DFT results

Within ωB97M-V/SMD//B3LYP-D4, the aqueous cleavage of the Si-N bond of Si(OPO(OH)2)(OH)2-NHSiH3 (a cluster model of nitride in phosphoric acid) by HF2⁻ (3 extra explicit H2O, [etchant] = 1 M, associative pathway) (remark: this method missed its lab check) is found to have a product-complex free energy at 25 °C, referenced to the free reactants of -71.9 kJ mol⁻¹.
Within r2SCAN+rVV10 + harmonic transition-state theory on rescaled r2SCAN geometries and vibrations, B migration by the interstitial mechanism in TiN (space group Fm-3m) (under 1 bar each of B2H6 and H2, as if the solution stayed dilute and no compound formed) (remark: not checked against measurements) is found to have a log10 permeability in atoms/(m·s) at 100 °C of -57.6, a log10 permeability in atoms/(m·s) at 400 °C of -19.6 and a log10 permeability in atoms/(m·s) at 800 °C of -1.9.
Within HISS, interstitially incorporated H close to where the Al2O3 film meets the 4H-SiC(0001) substrate (4.9 Å into the amorphous Al2O3 from interface 1, the Si face, (0001), of 4H-SiC against Al2O3, bonded to 1 O at charge +1, bonded to 2 Al at charge -1) (remark: one site in one model; its depth differs with its charge; the same calculation in HSE06 missed its lab check) is found to have a (+1/-1) charge transition level above the VBM of 4H-SiC of 2.19 eV.
Within ωB97M-V//ωB97X-D3(BJ), gaseous SnCl(NMe2) (name: chloro(dimethylamido)tin) (remark: not checked against measurements) is found to have a vertical IP of 8.43 eV, an EA (vertical) of 0.53 eV, an adiabatic electron affinity (AEA) of 0.88 eV and an E(neutral) − E(anion) at the anion's equilibrium geometry of 1.48 eV.
Within r2SCAN+rVV10, the reaction O-H* + Hf(NMe2)4 → O-Hf(NMe2)3* + HNMe2 (Hf(NMe2)4 = tetrakis(dimethylamido)hafnium) on β-Si3N4(0001) with 6.0 OH and 6.0 NH per nm² (1.50 nm² cell) (remark: the slab has a lower form) is found to have a Bader charge of the reacting O atom at the transition state of -1.53 e, a Bader charge of the reacting H atom at the transition state of 0.58 e, a Bader charge of the reacting Hf atom at the transition state of 2.39 e and a Bader charge of the reacting N atom at the transition state of -1.25 e.
Within transition-state theory on ωB97M-V//r2SCAN+rVV10, the reaction CH3S* + H2 → MeSH + H* at a full inhibitor layer of methanethiol (bound by MeSH + OH* → CH3S* + H2O; 4.5 per nm²) on amorphous Al2O3 film surface with an areal OH density of 7.2/nm² (1.11 nm² supercell, gas pressure 10 Pa) (remark: r2SCAN+rVV10 missed its lab check on layers' densities and losses; one patch of a glass that a learned potential made; the slab has a lower form) is found to have a log10 of the site-normalised net rate (s⁻¹) at 150 °C, parallel reactions not considered of -17.9, a log10 of the site-normalised net rate (s⁻¹) at 250 °C, parallel reactions not considered of -14.0, a log10 of the site-normalised net rate (s⁻¹) at 350 °C, parallel reactions not considered of -11.4 and a log10 of the site-normalised net rate (s⁻¹) at 450 °C, parallel reactions not considered of -9.4.
Within RPBE, Ag at the Σ3 (112)[1-10] coherent twin boundary in bcc Mo (solute coverage 1.37 atoms/nm²) (remark: the same calculation in r2SCAN missed its lab check) is found to have a lowest segregation energy E_seg,min with respect to the most stable solute site in bulk Mo (negative if bound) of -0.36 eV.
a vacuum-separated Hf0.5Zr0.5O2 (101) slab containing 8 cation planes and constructed from the non-centrosymmetric orthorhombic structure (space group Pca2_1) (polar axis c, Hf and Zr in alternate planes, at -3% biaxial strain, with 1 × (OH⁻ added on the positive face and H⁺ added on the negative face) per 35 Å² cell) was studied in one-shot HSE06 on r2SCAN+rVV10 orbitals and geometries (remark: this method missed its lab check; sensitive to the arrangement of H; the k-mesh can miss a band edge), where its bulk-referenced ionization potential of the positively polarized surface equals 7.14 eV and its ionisation energy I from bulk E_v at the surface with negative bound charge equals 7.13 eV.
the gas-phase dissociative ionization e⁻ + NbO(OMe)2 → NbO(OMe)⁺ + OCH3 + 2 e⁻ was studied in PBE0-D3(BJ)//ωB97X-D3(BJ) (remark: not checked against measurements), where its 0 K thermochemical threshold energy equals 11.68 eV.
Ta(NH)I2* → TaI2* + NH* on the N-terminated ε-TaN(10-11) surface was studied in r2SCAN+rVV10//rev-vdW-DF2 (remark: the same calculation in rev-vdW-DF2 missed its lab check; the saddle has no imaginary mode on a rigid slab), where its activation energy from the adsorbed reactant equals 1.06 eV.
Within PBEsol + dilute-defect thermodynamics with r2SCAN vibrations, Al on Zr's site paired with interstitial Zr in Zr4Al3 (space group P6/mmm) (lowest such form found) (remark: not checked against measurements) is found to have a lg c_d at thermal equilibrium, 400 °C, stoichiometric material, c_d per lattice site of -28.3, a log10 c_eq (per lattice site) at 400 °C, Al-rich by 0.2 at.% of -24.4 and a log10 c_eq (per lattice site) at 400 °C, Zr-rich by 0.2 at.% of -32.3.
the Si–H bond-breaking reaction of SiH2(GeH3)–H, a cluster model for SiGe, with OH⁻(aq) (3 additional explicit H₂O, etchant at 1 mol L⁻¹, alternative pathway (associative) rather than the lowest found) was studied in LC-ωPBE-D3(BJ)/SMD//B3LYP-D4 (remark: this method missed its lab check), where its Gibbs energy of activation at 25 °C taken as the largest increase from the reactants or any preceding minimum equals 86.5 kJ mol⁻¹.
Cd on Si's site in diamond cubic Si (space group Fd-3m) (in its lowest form at each charge) was studied in r²SCAN (remark: the spin is unsure), where its trace of the relaxation volume tensor for q = +1, E_F at the VBM equals 10.8 Å3, its relaxation volume of the defect with charge +1, electron chemical potential at the CBM equals 8.0 Å3, its formation energy shift per percent of tensile biaxial (001) strain, q = +1, at E_F = E_V equals -83 meV/% and its strain sensitivity of the charged-state formation energy at the VBM, q = +1, uniaxial tensile stress along [110], signed per unit tensile strain equals -39 meV/%.
Within r2SCAN ΔSCF on HSE06 geometries, an O atom (bonded to 2 Si at 1.64 Å with an angle of 130°; 3.6 Å from the defect's centre; 1.2 Å into the amorphous SiO2 from the interface) at a Si dangling bond (backed by three Si, a model of the Pb1 centre) (charge 0; spin moment 1 μB; 0.8 Å into the Si from the interface) in a stack of (001)Si/SiO2 structure (model no. 4) (remark: atoms' shifts narrowly missed their lab check; one small model of the interface; the mean of any spin-split line) is found to have an oxygen 1s binding energy minus its average over the interior of the amorphous SiO2 lacking the defect of -0.68 eV.
Within transition-state theory on RPBE-D3(0) on r2SCAN+rVV10 geometries, one neon atom on suspended defect-free monolayer 1H-MoS2 (remark: not checked against measurements; rough, by a factor of ten or more; no tunnelling) is found to have a base-10 logarithm of the membrane-crossing rate per opening in s⁻¹ from the gas phase at 1 bar and 25 °C of -139.6 and a base-10 logarithm of the membrane-crossing rate per opening in s⁻¹ from the gas phase at 1 bar and 400 °C of -58.6.
Within HSE06 ΔSCF on r2SCAN geometries, a Zn atom (neighbours O at 2.04, 2.06, 2.06, 2.15 and 2.17 Å; nearest metal Zn at 2.66 Å) in amorphous In-Zn-O with In:Zn = 1:3 (quenched sample no. 3, free of defects) (remark: not checked against measurements; a learned potential made the glass) is found to have a ΔE_B(Zn 2p) with respect to the pristine-film Zn average of 0.22 eV.